Calculated properties

According to harmonic transition-state theory on optB88-vdW//rev-vdW-DF2, the dissociation of adsorbed Al(CH₃CH(CH₂)CH₃)(Cp) into adsorbed Al(Cp) and CH₃CH(CH₂)CH₃ fragments on the Al/Co-terminated CoAl(110) surface (remark: the same calculation in rev-vdW-DF2 missed its lab check on barriers; a much lower path may exist) has a log10 of the backward rate constant in site⁻¹ s⁻¹ at 300 °C and unit coverages of 2.5.
According to PBE0-D3(BJ)/SMD//B3LYP-D4 with no outer waters and a literature proton hydration energy, the aqueous equilibrium [Rh(OH)2(H2O)4]⁺ ⇌ [Rh(OH)3(H2O)3] + H⁺ (remark: the same calculation in ωB97M-V/SMD missed its lab check; the method's mean absolute error on like measurements is 4.1 log units) has a pK_a at 25 °C of 7.1.
At the DFT-PBEsol level, the coherent Rh(111)/Ru(0001) interface doped with N (1 solute per 0.75 nm², 1:1 surface unit cell match, twist angle 0°, Ru strain -0.6% and -0.6%) (remark: the same calculation in r2SCAN missed its lab check; an idealized interface, with no sites tried inside the Ru; the conductor would break within itself first) shows a change in ideal work of separation per segregant atom, Rice-Wang thermodynamic model, segregant on the Rh fracture surface (negative if embrittling) of -2.11 eV.
According to scalar-relativistic r2SCAN, a free pair of neutral nickel and mercury atoms (most stable electronic state found, E = 0 for the dissociated atoms) (remark: not checked against measurements) has a potential energy of interaction with the atoms 0.35 Å apart of 7897.6 eV, a potential energy of interaction with the atoms 0.4 Å apart of 5378.4 eV, a potential energy of interaction with the atoms 0.45 Å apart of 3793.0 eV, a potential energy of interaction with the atoms 0.5 Å apart of 2734.3 eV, a potential energy of interaction with the atoms 0.6 Å apart of 1448.1 eV and a potential energy of interaction with the atoms 0.7 Å apart of 797.0 eV.
At the ωB97M-V//ωB97X-D3(BJ) level, gaseous SiN⁺ (triplet, cation of: silicon mononitride) (remark: the singlet is spin-contaminated, so the true gap is probably about twice this) shows a S–T gap E_singlet − E_triplet (without ZPVE) of 0.63 eV.
According to harmonic transition-state theory on r2SCAN+rVV10//rev-vdW-DF2, cleavage of oxygen from surface-bound HCO, with CH and O both staying adsorbed, on tetragonal MoSi₂(112) terminated by silicon (remark: the same calculation in rev-vdW-DF2 missed its lab check on barriers; the surface itself rearranges) has a log10 of the backward rate constant in site⁻¹ s⁻¹ at 300 °C and unit coverages of -7.9.
At the PBEsol on r2SCAN+rVV10 geometries level, a wurtzite-phase AlN(0001) layer between two aluminum (110) contacts held at the same potential (8-cation-layer film, fcc Al electrodes strained to the film's lattice, monodomain, sharp interfaces) (remark: the same calculation in HSE06 missed its lab check) shows an electron SBH at the interface on the tail side of the polarization vector of 1.98 eV, an electron barrier Φe at the interface with positive bound polarization charge of 2.02 eV, a hole SBH at the interface on the tail side of the polarization vector of 2.24 eV and a Schottky barrier for holes ΦBp (P toward the contact) of 2.20 eV.
At the r2SCAN+rVV10 level, the band of the bend of GeH bonded to three Si (2 modes per cell) at the reacting site after the step Cl* + H* → HCl(g) (with one atom from each of two neighbouring top atoms that aren't dimerised (SiH-Cl and GeH-H); each site atom also has an outer H) on otherwise H-terminated Si(001)-2×1 (in-plane cell area of 2.4 nm²) (remark: the product may have lower forms) shows an intensity-weighted centroid of the harmonic frequencies of 569 1/cm and a ν̃_harm with H replaced by ²H of 406 1/cm.
At the RPBE on r2SCAN geometries level, Cu incorporated on the Ni sublattice in NiSi (Pnma) (rich conditions defined by equilibrium with the elemental solids or by vacancy formation energies falling to zero, other intermetallic or compound phases disregarded) (remark: not checked against measurements) shows a solution energy of Cu under Ni-rich conditions, relative to bulk Cu of 1.31 eV and a solution energy of Cu under Si-rich conditions, relative to bulk Cu of 0.38 eV.
At the B3LYP-D4/C-PCM level, the first transition state for Si-N bond cleavage in the silicon nitride cluster model Si(OH)₃-NH₂ by HCl in water (3 further explicit waters, etchant at 1 mol/L, its parts already together, associative path; at this point: Si-Cl forms) shows a distance between the central Si and the leaving N of 1.880 angstrom, an absolute value of the imaginary frequency of 93 1/cm, a Si···Cl distance for the bond being formed of 2.609 angstrom and a ∠(forming bond, bond to LG) of 173 deg.
According to r2SCAN+rVV10, the Ag(001)/P4mm-PbTiO₃(001)/Ag(001) junction in short circuit (17 cation planes thick, ending in TiO2, fcc Ag strained to fit the film, abrupt single-domain model) (remark: not checked against measurements; the electrode is strained by up to 5.0%; carriers spilled into the film in r2SCAN+rVV10, so barriers and fields reflect a pinned band edge, not the interface) has an internal electric field along the film normal (positive along the polarization) of -3.7 MV/cm.
At the scalar-relativistic MP2 level, an isolated pair of neutral Y and Ta atoms (lowest electronic state found, relative to the separate atoms) (remark: not checked against measurements; lacks spin-orbit coupling, which matters here; less sure, as one determinant describes the pair poorly) shows a potential energy of interaction with the atoms 2.2 Å apart of -2.613 eV.